{"compound": "GaNbO4", "space_group": "No. 13", "method": "DFT (PBEsol)", "static ε_r": 26.4}